Calculated properties

BN (F-43m), Zn on B's site, charge +1, spin 1, about C3v symmetry, nucleus: B with 4 N at 1.56 to 1.57 Å, 2.8 Å from the atom with the most spin, mean of 3 alike | DD-PBE0 on HSE06 geometries | isotropic ¹¹B hyperfine coupling a -1.95 MHz | axial ¹¹B hyperfine coupling b (A∥ = a + 2b) 0.25 MHz | quadrupole coupling eQVzz/h of ¹¹B -0.11 MHz | net spin on the atom (in its Voronoi cell) -0.002 electrons